Compound, Case, Theory, Remark, Cation ⟨q_Bader⟩ in cation layer 7 [e], Cation ⟨q_Bader⟩ in cation layer 8 [e]
a shorted capacitor of polar (Pca21) HfO2 (001) between Ti-ended TiN(111) electrodes, "8 cation planes thick, rock-salt TiN strained to fit the film, abrupt single-domain model, polarization counted from cubic fluorite, polarized from bottom to top, with one O moved from the film's outermost layer into the electrode at the top interface, one per 79 Å², neutral cell, planes counted from the interface that the polarization points away from", r2SCAN+rVV10, not checked against measurements; an electrode reconstructed; the defect may be spread over several sites, 2.64, 1.92